DFT results

formula & case & theory & remark & result \\
\hline
a free-standing (100) film of 2 cation layers cut from antipolar orthorhombic (Pbca) HfO2 & indexed on a 10.0 × 5.2 × 5.0 Å cell, bare & LDA on r2SCAN+rVV10 geometries & not checked against measurements; it may have no barrier to the lower form; only metastable & surface energy (mean of both faces) 2.00 J/m²; energy relative to the bulk monoclinic (P21/c) phase 1666.8 meV per cation; magnitude of the difference between its faces' vacuum levels 0.00 eV \\
freestanding (011)-oriented antipolar Pbca Hf$_{0.5}$Zr$_{0.5}$O$_2$ thin film with a thickness of 8 cation layers & hkl relative to a 10.0 Å × 5.2 Å × 5.1 Å cell, alternating Hf and Zr cation planes, each surface covered with 3 H$_2$O per 73 Å² cell & r2SCAN+rVV10 & this method missed its lab check & surface energy (mean of both faces, relative to the crystal and free H2O at 0 K) 0.69 J/m²; energy change from the bare film (per H2O taken up, negative if favorable) -2.088 eV \\
freestanding (001)-oriented antipolar Pbca ZrO$_2$ thin film with a thickness of 6 cation layers & indexing cell 10.1 × 5.3 × 5.1 Å, biaxial strain: -1.5%, adsorbates: none & one-shot HSE06 on r2SCAN+rVV10 orbitals and geometries & not checked against measurements; it may have no barrier to the lower form; only metastable & surface energy (mean of both faces, relative to the equally strained crystal) 1.69 J/m²; energy relative to the bulk monoclinic (P21/c) phase without strain 524.3 meV per cation \\